{"formula": "gas-phase reaction between SiH3N(CH3)2 and NH2 yielding SiH3N(CH2)(CH3) and NH3 by abstraction", "xc": "PBE0-D3(BJ)//ωB97X-D3(BJ)", "enthalpy change from reactants to products at 298 K [kJ/mol]": -65.9}
{"formula": "gas-phase protolysis Hf(N(CH3)2)3Cp + HI → Hf(N(CH3)2)3I + CpH", "xc": "PBE0-D3(BJ)//ωB97X-D3(BJ)", "remark": "the same calculation in ωB97M-V missed its lab check on transition metals' reaction enthalpies", "enthalpy change from reactants to products at 298 K [kJ/mol]": -36.0}
{"formula": "clean Si-Co-Si trilayer-terminated CoSi2(111)", "case": "surface Co atom (bonded to 7 Si, and to Hf of the adsorbate; 0.6 Å below the adsorbate-free surface's top heavy atom; one of 3 alike) beside reacted HfI4 (split into HfI3 (on Co and Si) and I (on Co and Si)), 0.91 nm⁻² coverage", "xc": "r2SCAN ΔSCF on r2SCAN+rVV10 geometries", "remark": "its lab check passed, but had no case like this; other products may be lower", "Co 2p3/2 core-level shift with respect to the substrate line [eV]": -0.09, "initial-state term of ΔE_B(Co 2p3/2) relative to the substrate line [eV]": 0.06, "final-state contribution to the Co 2p3/2 core-level shift relative to the substrate peak [eV]": -0.15}
{"formula": "Br-for-OH exchanged AlN(10-10) at 2.2 per nm², with one OH on each top Al and one H on each top N before the exchange", "case": "reaction OH(surface) + 1/2 Br2(g) → Br(surface) + 1/2 O2(g) + 1/2 H2(g), surface unit cell of 0.93 nm²", "xc": "rev-vdW-DF2//r2SCAN+rVV10", "remark": "not checked against measurements; the starting surface has a lower form", "mean reaction energy between zero coverage and this coverage [eV]": 1.87}
{"formula": "TiB2", "sg": "P6/mmm", "case": "dissolved Mg, rich limits set by the pure elements or spontaneous vacancies, ignoring other compounds", "xc": "optB86b-vdW on r2SCAN geometries", "remark": "not checked against measurements; may not be converged with the cell's size; this route is in doubt", "equilibrium interstitial diffusion activation energy Q in the Ti-rich limit, measured from its lowest-energy site [eV]": 8.98, "equilibrium interstitial diffusion activation energy Q in the B-rich limit, measured from its lowest-energy site [eV]": 12.27}
{"formula": "step ZrF* → Zr* + F* on ZrSi2(021) (Si termination, axes c < a < b)", "xc": "rev-vdW-DF2", "remark": "this method missed its lab check", "intrinsic activation energy of the surface step, from the adsorbed reactant [eV]": 1.68}
{"formula": "gas-phase proton-transfer reaction SiCl3F + HF → SiCl2F2 + HCl", "xc": "r2SCAN-D4//ωB97X-D3(BJ)", "enthalpy change from reactants to products at 298 K [kJ/mol]": -57.0}
{"formula": "TiTaN2", "sg": "I41/amd", "case": "added Cd atom, an ordered alloy, having taken the site of one Ta, which it pushed off", "xc": "DFT-r2SCAN", "Bader charge on Cd [e]": 1.07, "magnetic moment on the Cd atom [μ_B]": 0, "Ω_rel [Å³]": 29.0, "minimum Cd-N distance [Å]": 2.13, "minimum Cd-Ti distance [Å]": 2.54}
{"formula": "hydroxylated bixbyite In2O3(111), with 3.4 bridging OH per nm²", "case": "reaction O-H* + InMe2Cl → O-InMeCl* + CH4 (first ligand exchange), 1.78 nm² cell", "xc": "r2SCAN+rVV10", "length of the newly formed In-O bond in the product [Å]": 2.08}
{"formula": "diffusion of the Ta vacancy along the (10-11) twin boundary in WC-type TaN", "xc": "DFT-PBEsol", "remark": "not checked against measurements", "ΔE_m ([1-210]) [eV]": 2.08, "ΔE_m ([10-1-2]) [eV]": 3.72, "migration barrier along the easiest direction, referenced to bulk [eV]": 0.20, "migration barrier in the easiest direction minus the bulk's, plus the segregation energy [eV]": -0.82}
{"formula": "ZrSSe(S-Zr-Se)/SnSe2 in AbC AbC stacking, ZrSSe on top and its atoms listed from the bottom", "case": "atomic planes listed from the bottom, A/B/C for anions, layers strained to share one in-plane unit cell", "xc": "r2SCAN+rVV10", "remark": "not checked against measurements", "valence band edge position E_V relative to E_vac above the slab (at 0.24 of the path from Γ to M) [eV]": -6.301, "layer 1 character of the valence-band maximum (bottom layer = 1) [%]": 99, "layer 2 character of the valence-band maximum (bottom layer = 1) [%]": 1, "E_C(M) − E_vac,top [eV]": -5.328, "proportion of the conduction-band-edge state localised in layer 1 from the bottom [%]": 54, "proportion of the conduction-band-edge state localised in layer 2 from the bottom [%]": 46}
{"formula": "amorphous Ga-Zn oxide (Ga:Zn = 1:1)", "case": "O atom (bonded to 1 Ga and 3 Zn; 3.16 Å from the defect) at an O vacancy (charge 0; the missing O was bonded to 2 Ga and 1 Zn; nearest metals Ga at 1.6 Å, Zn at 1.7 Å, Ga at 2.8 Å, Zn at 3.0 Å and Ga at 3.2 Å)", "xc": "DFT-r2SCAN", "remark": "not checked against measurements; a learned potential made the glass; with the core hole its sign may differ", "initial-state ΔBE(O 1s) vs. the O mean in the defect-free film [eV]": -0.53, "defect-induced initial-state shift in the O 1s binding energy of the same atom [eV]": -0.25}